1. Sc5Co4Ge (space group P4/mmm): HSE magnetic moment 0.19 μB/atom
2. TbOF (space group Cmme): GGA-PBEsol magnetic moment 0.00 μB/atom
3. Nb3 O8 V1 (space group Pmmm): rSCAN magnetic moment 0.27 μB/atom
4. Cs3 F6 Ti1 (space group I4/mmm): DFT-LDA magnetic moment 0.10 μB/atom
5. α-TiCl3, in the unit cell of CrCl3: r2SCAN+rVV10 magnetic moment 0.25 μB/atom
6. Cr1 Cu1 O3 S1 Sr2 (space group Pmmn), up-up-down-down antiferromagnetic order: M08-HX magnetic moment 0.00 μB/atom
7. F6 Rb1 U1 (space group R-3): GGA-PBEsol magnetic moment 0.12 μB/atom
8. rutile VO2 (space group P42/mnm), -2.25% [110] uniaxial strain, lateral dimensions fixed: HSE12 magnetic moment 0.33 μB/atom
9. Ba1 Fe1 La1 O6 Ru1 (space group P-421m): GGA-PBEsol magnetic moment 0.56 μB/atom
10. AgMn2SbTe4 (space group I-42m): DFT-LDA (remark: not the ground state) magnetic moment 1.23 μB/atom
11. Co1 Ir7 Zn4 (space group C2): GGA-PBEsol magnetic moment 0.18 μB/atom
12. Ca4 Co3 Ir3 Pb2 (space group R-3m), (0001) biaxial strain, ε = +3%: GGA-PBEsol magnetic moment 0.26 μB/atom
13. Al1 Co2 Ni1 (space group Fm-3m), uniaxial strain ∥ [111]: -1.6%: PBEsol+SOC magnetic moment 0.58 μB/atom
14. Cu1 La2 N3 (space group Immm), (100) biaxial strain, ε = +2.4%: HSE magnetic moment 0.04 μB/atom
15. Au6 Mn5 (space group Immm), under 8 GPa pressure: r²SCAN magnetic moment 0.39 μB/atom
16. Lu1 Mn2 Sn2 (space group I4/mmm): LAK (remark: not the ground state) magnetic moment 1.56 μB/atom
17. Au2 Co1 Nb1 (space group P4/mmm): GGA-PBEsol magnetic moment 0.43 μB/atom
18. LaCoPtSi2 (space group P4/nmm), on the lattice of LaIrPtSi2: r²SCAN magnetic moment 0.13 μB/atom
19. As1 C2 Ge1 Mn4 (space group P-6m2): HSE magnetic moment 1.78 μB/atom
20. Ni2 Pd1 (space group P-3m1): WC magnetic moment 0.55 μB/atom
21. Mg5 Mn1 Pt6 (space group Immm): HSE (remark: not the ground state) magnetic moment 0.39 μB/atom
22. Cu5 Ni1 Rh1 (space group Cm): GGA-PBEsol magnetic moment 0.03 μB/atom
23. Al1 Fe3 (space group Fm-3m), (111) biaxial strain, ε = +2%: HSE magnetic moment 1.98 μB/atom; vs measured: unstrained Al1 Fe3 (Fm-3m): saturation moment per atom 1.3 μB
24. Cl6 In2 Rb1 Ti1 (space group R3), under biaxial strain of +1.5% in the (0001) plane, other dimensions fixed: MS-B86bl magnetic moment 0.10 μB/atom